According to r2SCAN+rVV10, WTiV₂O₈ in Cmmm has a near-Fermi-level density of states (DOS, window half-width ≈ 0.4 eV) of 0.337 states/eV per atom, a spin polarisation of the electronic states near the Fermi level of 86.95 % and a largest on-site spin moment of 1.441 μB.
According to vdW-DF3-opt2, Hf3ZrIr4Sb4 in P-42m has a near-Fermi-level density of states (DOS, window half-width ≈ 0.4 eV) of 0.349 states/eV per atom and an energy of mixing ΔE_mix (reference states: HfIrSb and ZrIrSb, both in space group P4̄2m) of 13.89 meV atom⁻¹.
According to LDA, a neutral Bi-on-Zr antisite (next to 3 Bi, 2 Ga and 10 Zr) in Zr10Ga3Bi3 in P-62m (32-atom cell) has a near-Fermi-level density of states (DOS, window half-width ≈ 0.4 eV) of 0.723 states/eV per atom.
At the PBEsol level, TiAl3 in I4/mmm shows a near-Fermi-level density of states (DOS, window half-width ≈ 0.4 eV) of 0.384 states/eV per atom.
At the OFR2 level, Cu substituting for Fe (site 1 of 2) in Fe3Pd5 in P4/mmm (16.7% Cu) shows a near-Fermi-level density of states (DOS, window half-width ≈ 0.4 eV) of 0.697 states/eV per atom, a spin polarisation of the electronic states near the Fermi level of -47.78 %, a total spin moment per cell of 18.32 μB and a largest on-site spin moment of 3.262 μB.
At the PBEsol level, Pd₆CuGa in P4/mmm shows a near-Fermi-level density of states (DOS, window half-width ≈ 0.4 eV) of 0.893 states/eV per atom.
According to r2SCAN+D3(BJ), a neutral vacancy on the zirconium sublattice in ZrVRh₆ in P4/mmm (simulation box of 32 atoms) has a near-Fermi-level density of states (DOS, window half-width ≈ 0.4 eV) of 0.852 states/eV per atom.
According to LDA, Sc₂Cu₃ in I4/mmm has a near-Fermi-level density of states (DOS, window half-width ≈ 0.4 eV) of 0.632 states/eV per atom.
At the PBEsol level, substitutional zirconium on the aluminum site in B8 aluminum arsenide (substituted fraction x = 1/18) (remark: doubtful) shows a near-Fermi-level density of states (DOS, window half-width ≈ 0.4 eV) of 0.195 states/eV per atom.
At the PBEsol level, substitutional indium on the titanium site in B2 TiCo (substituted fraction x = 1/16) shows a near-Fermi-level density of states (DOS, window half-width ≈ 0.4 eV) of 1.082 states/eV per atom, a spin polarisation of the electronic states near the Fermi level of 11.74 %, a total spin moment per cell of 11.22 μB and a largest on-site spin moment of 0.836 μB.
According to PBEsol, Nb₄VSi₃ in C2/c has a near-Fermi-level density of states (DOS, window half-width ≈ 0.4 eV) of 0.609 states/eV per atom.
According to HISS, substitutional indium on the platinum site (site 1 of 2) in SnPt₃Se₈ in P3̄m1 (substituted fraction x = 1/9) has a near-Fermi-level density of states (DOS, window half-width ≈ 0.4 eV) of 0.093 states/eV per atom.
At the r2SCAN level, a neutral vacancy on the bismuth sublattice in EuBi₂O₄Br in P4/mmm (simulation box of 32 atoms) shows a near-Fermi-level density of states (DOS, window half-width ≈ 0.4 eV) of 0.423 states/eV per atom, a spin polarisation of the electronic states near the Fermi level of 74.86 %, a total spin moment per cell of 21.01 μB and a largest on-site spin moment of 5.798 μB.
According to r2SCAN, Sr2Ni6Sn in C2/m has a near-Fermi-level density of states (DOS, window half-width ≈ 0.4 eV) of 1.075 states/eV per atom, a modulus of rigidity (Hill average) of 26.59 GPa, an E_VRH of 72.05 GPa, a Hill-averaged Poisson ratio of 0.355, an aggregate compressional wave velocity VP of 4.077 km s⁻¹ and a vt (polycrystal) of 1.934 km s⁻¹.
At the vdW-DF3-opt1 level, Zr₃TiIn₃Se₈ in R3̄m shows a near-Fermi-level density of states (DOS, window half-width ≈ 0.4 eV) of 0.538 states/eV per atom.
At the HSE06 level, substitutional tin on the platinum site in A15 Cr₃Pt (doped with 25% tin) shows a near-Fermi-level density of states (DOS, window half-width ≈ 0.4 eV) of 0.749 states/eV per atom.
At the PBEsol level, substitutional sulfur on the oxygen site in Cu₃BiO₄ in Pm3̄n (substituted fraction x = 1/16) shows a near-Fermi-level density of states (DOS, window half-width ≈ 0.4 eV) of 0.408 states/eV per atom.
According to optB88-vdW, ZrPdGe in P2₁/m has a near-Fermi-level density of states (DOS, window half-width ≈ 0.4 eV) of 0.375 states/eV per atom.
At the OFR2 level, Cu3SbSe4 in Pmm2 shows a near-Fermi-level density of states (DOS, window half-width ≈ 0.4 eV) of 0.550 states/eV per atom.
According to rVV10, Bi substituting for Te (site 4 of 5) in Pt5S2Se3Te5 in P3m1 (1 in 15) has a near-Fermi-level density of states (DOS, window half-width ≈ 0.4 eV) of 0.356 states/eV per atom.
According to r2SCAN, Pd₁₂Ag₃Ga in P4/mmm has a near-Fermi-level density of states (DOS, window half-width ≈ 0.4 eV) of 0.882 states/eV per atom.
According to r2SCAN+SOC, a neutral Nb vacancy (site 4 of 5) in TiNb14Al in P4/mmm (32-atom cell) has a near-Fermi-level density of states (DOS, window half-width ≈ 0.4 eV) of 1.046 states/eV per atom.
According to revTPSS, Y₂Pt₆P in C2/m has a near-Fermi-level density of states (DOS, window half-width ≈ 0.4 eV) of 0.377 states/eV per atom.
According to rev-vdW-DF2, Hf₂ZrNbS₈ in P3̄m1 has a near-Fermi-level density of states (DOS, window half-width ≈ 0.4 eV) of 0.232 states/eV per atom.